DFT results

DFT-r2SCAN run on CsCl-type LaSb in Pm-3m, no spin finished: mass density = 6.91 g/cm3, cohesive energy = 4.44 eV/atom, Fermi-level density of states = 0.455 per eV per atom; vs lab value: LaSb (Fm-3m): cohesive energy 913 kJ/mol, or 4.73 eV per atom (heats of formation)
DFT-r2SCAN run on ScZr4S8 in R-3m, #166 finished: mass density = 3.99 g/cm3, formation energy ΔE_cp relative to the most competing phases = 6 meV atom⁻¹, cohesive energy = 5.79 eV/atom, Fermi-level density of states = 0.34 per eV per atom
r2SCAN+rVV10 run on CeAgAs2 in P4/nmm, #129 finished: mass density = 7.74 g/cm3, formation energy ΔE_cp relative to the most competing phases = -49 meV atom⁻¹, cohesive energy = 4.32 eV/atom, Fermi-level density of states = 0.79 per eV per atom
DFT-r2SCAN run on BaZnGeSe4 in Ama2 finished: mass density = 4.78 g/cm3, formation energy ΔE_cp relative to the most competing phases = -3 meV atom⁻¹, cohesive energy = 3.62 eV/atom; vs lab value: density 4.897 g/cm³ (orthorhombic, from X-ray cell)
DFT-r2SCAN run on NaErGeO4 in Pnma finished: mass density = 5.74 g/cm3, formation energy ΔE_cp relative to the most competing phases = -35 meV atom⁻¹
r2SCAN+rVV10 run on Rb2Pt2Ge in R-3m, #166 finished: mass density = 5.89 g/cm3, formation energy ΔE_cp relative to the most competing phases = 66 meV atom⁻¹, cohesive energy = 3.83 eV/atom, Fermi-level density of states = 0.48 per eV per atom
r2SCAN+rVV10 run on B1 MgO finished: mass density = 3.62 g/cm3, cohesive energy = 5.36 eV/atom; vs lab value: density 3.58 g/cm³ (Irtran 5), cohesive energy 998.57 kJ/mol (standard enthalpy of atomisation at 298 K)
r2SCAN+rVV10 run on (CS2)(S12) in R-3m, #166 finished: mass density = 2.01 g/cm3, formation energy ΔE_cp relative to the most competing phases = 65 meV atom⁻¹, cohesive energy = 3.32 eV/atom
DFT-r2SCAN run on MgPt in P4/mmm, #123 finished: mass density = 11.79 g/cm3, formation energy ΔE_cp relative to the most competing phases = -99 meV atom⁻¹, cohesive energy = 4.61 eV/atom, Fermi-level density of states = 0.20 per eV per atom
DFT-r2SCAN run on zinc-blende GaAs in F-43m, #216 finished: mass density = 5.27 g/cm3, formation energy ΔE_cp relative to the most competing phases = -450 meV atom⁻¹, cohesive energy = 3.30 eV/atom; vs lab value: density 5.316 g/cm³ (zincblende, 300 K), cohesive energy 154.7 kcal/mol
r2SCAN+U run on TaNb8Mo7O32 in Fmmm, #69 finished: mass density = 6.10 g/cm3, formation energy ΔE_cp relative to the most competing phases = 16 meV atom⁻¹, Fermi-level density of states = 0.15 per eV per atom
DFT-r2SCAN run on B2 MnZn finished: mass density = 7.09 g/cm3, formation energy ΔE_cp relative to the most competing phases = -11 meV atom⁻¹, cohesive energy = 2.46 eV/atom, Fermi-level density of states = 0.38 per eV per atom
DFT-r2SCAN run on VMnP2 in P-3m1, #164 finished: mass density = 4.94 g/cm3, formation energy ΔE_cp relative to the most competing phases = 1 meV atom⁻¹, cohesive energy = 4.40 eV/atom, Fermi-level density of states = 0.36 per eV per atom
DFT-r2SCAN run on Tl2Cu2Hf3Se8 in C2/m, #12 finished: mass density = 7.58 g/cm3, formation energy ΔE_cp relative to the most competing phases = -1 meV atom⁻¹, cohesive energy = 4.54 eV/atom
DFT-r2SCAN run on Mg2InN in P63/mmc finished: mass density = 4.34 g/cm3, formation energy ΔE_cp relative to the most competing phases = 52 meV atom⁻¹, cohesive energy = 3.22 eV/atom, Fermi-level density of states = 0.26 per eV per atom
DFT-r2SCAN run on Ti2TaWB4 in Pmm2, #25 finished: mass density = 9.92 g/cm3, formation energy ΔE_cp relative to the most competing phases = 9 meV atom⁻¹, cohesive energy = 7.13 eV/atom, Fermi-level density of states = 0.24 per eV per atom
r2SCAN+U run on La2Mo2O7 in Pnnm, #58 finished: mass density = 6.56 g/cm3, formation energy ΔE_cp relative to the most competing phases = 67 meV atom⁻¹
r2SCAN+U run on Co2Mn3O8 in Pmn2_1, #31 finished: mass density = 5.18 g/cm3, formation energy ΔE_cp relative to the most competing phases = -9 meV atom⁻¹; vs lab value: density 5.13 g/cm³ (orthorhombic)
DFT-r2SCAN run on LiAl12 in I4/mmm, #139 finished: mass density = 2.44 g/cm3, formation energy ΔE_cp relative to the most competing phases = 96 meV atom⁻¹, cohesive energy = 3.38 eV/atom, Fermi-level density of states = 0.34 per eV per atom
DFT-r2SCAN run on Sc6IrO12 in R-3, #148 finished: mass density = 5.06 g/cm3, formation energy ΔE_cp relative to the most competing phases = 4 meV atom⁻¹, cohesive energy = 6.63 eV/atom
DFT-r2SCAN run on Co8Al16B in R3m, #160, non-spin-polarized finished: mass density = 4.74 g/cm3, cohesive energy = 4.34 eV/atom, Fermi-level density of states = 0.237 per eV per atom
r2SCAN+D4 run on Th2PI2 in P-3m1, #164 finished: mass density = 7.44 g/cm3, formation energy ΔE_cp relative to the most competing phases = -91 meV atom⁻¹, Fermi-level density of states = 0.49 per eV per atom
DFT-PBEsol run on YTa3N6 in Ia-3 finished: mass density = 9.71 g/cm3, formation energy ΔE_cp relative to the most competing phases = 72 meV atom⁻¹, Fermi-level density of states = 0.02 per eV per atom
DFT-r2SCAN run on SrCaAl2Si2N6 in P1, #1 finished: mass density = 3.71 g/cm3, formation energy ΔE_cp relative to the most competing phases = 12 meV atom⁻¹, cohesive energy = 5.58 eV/atom